HSE predicts that Cu₂ZrSeS₂ (Pmma) has a volume of 19 Å³/atom.